Computed values

* Sn4SiCGe4 (space group P1, No. 1): WC (remark: doubtful: it includes the strain energy of another functional's geometry) alloy formation enthalpy from the I-4 parent compounds Si5CGe4 and Sn5CGe4 0.806 meV per atom